Simulation summary

Task: estimate the DFT (PBEsol) result for Na4WO5 in I4.
Answer: elastic constant C33 45.96 GPa, elastic constant C44 40.61 GPa, Poisson's ratio from the Hill-averaged bulk and shear moduli 0.243, longitudinal sound speed in the polycrystalline material 4.160 km/s, shear sound speed (polycrystalline) 2.425 km/s and elastic Debye temperature θ_D 344.4 K

Task: estimate the r2SCAN meta-GGA result for Cd2Ge2PAs3 in C2.
Answer: ρ_calc 5.289 g cm⁻³, mean nearest-neighbor separation 2.451 Å, unit-cell edge length a 8.386 Å, unit-cell parameter b 11.17 Å, lattice constant c 8.387 Å and angle β between the conventional lattice vectors a and c 90.40 deg

Q: What does vdW-DF-cx give for TaPt4S6Se4 in P3m1 (remark: doubtful: it includes the strain energy of another functional's geometry)?
A: The enthalpy of formation is -0.55 eV per atom.

Q: What does DFT (PBEsol) give for TaNbO5 in Pm (+1.6% biaxial strain in the (001) plane) (remark: doubtful)?
A: The effective mass of electrons is 0.43 mₑ.

Q: What does MACE-MPA-0+D3(BJ) (machine-learned potential) give for KS3 in C2?
A: The enthalpy of formation is -0.63 eV per atom.

Q: What does r²SCAN+D3(BJ) give for CHN5O3 in Cc (-0.8% uniaxial strain along [001])?
A: The elastic strain energy is 0.037 meV atom⁻¹ and the applied uniaxial stress (σ > 0 for tension) is -0.127 GPa.

Q: What does r2SCAN meta-GGA give for TaNb3C2N2 in P3m1?
A: The volume per atom is 11.2 Å^3/atom.

Q: What does r2SCAN meta-GGA give for Fe3Ir in P4/mmm?
A: The elastic constant C12 is 115.0 GPa, the elastic constant C13 is 164.8 GPa, the elastic constant C33 is 333.4 GPa, the elastic constant C44 is 137.6 GPa, the largest single-site spin moment (m_max) is 3.029 μ_B and the Poisson's ratio from the Hill-averaged bulk and shear moduli is 0.294.

Q: What does DFT-LDA give for Sr2SOCl2 in C2?
A: The effective mass of electrons is 0.79 mₑ.

Task: estimate the DFT-LDA result for Ag5Cu2 in I4/mmm (remark: doubtful: it includes the strain energy of another functional's geometry).
Answer: enthalpy of formation 0.06 eV per atom

Task: estimate the r2SCAN meta-GGA result for Ta4Mo3 in I4/mmm (-2% uniaxial strain along [100]).
Answer: computed E_gap 0.00 eV

Q: What does evGW@r²SCAN give for Cs2SrZn2S4 in C2/m?
A: The computed E_gap is 4.58 eV.

Task: estimate the DFT (PBEsol) result for Fe4PtCo3 in C2/m.
Answer: density of electronic states g(E) within roughly 0.2 eV on either side of the Fermi level 1.135 states/eV per atom, spin polarization around the Fermi energy -35.95 % and largest single-site spin moment (m_max) 2.589 μ_B

Q: What does r2SCAN meta-GGA give for a sheet of Sn2SeTe (+2% biaxial strain in its plane)?
A: The electron affinity (EA) is 3.39 eV.

Task: estimate the TASK result for wurtzite ZnO in P6_3mc.
Answer: effective mass of electrons 0.25 mₑ
When it is measured, the electron mass is 0.28 m_e (hexagonal (C6v), single crystal).

Q: What does DFT (PBEsol) give for Rh2AuGe in Fm-3m (remark: doubtful: the cell is unstable against strain in DFT)?
A: The elastic constant C11 is 246.8 GPa, the elastic constant C12 is 197.0 GPa and the elastic constant C44 is -21.92 GPa.